tetragonal Cu1 Sc2 [I4/mmm] by DFT-PBE -> volume 20.1 Å^3/atom
tetragonal Au1 Hf2 Pt2 [P4/mbm] by DFT-PBE -> volume 18.9 Å^3/atom